Q: What does PET-OMat-S (machine-learned potential) give for MnNiAs2O6 (R3m) (remark: doubtful: the cell and its end members may not have kept one structure)?
A: The energy of mixing ΔE_mix (reference states: MnAsO3 and NiAsO3, both in space group R3m) is -51.88 meV per atom.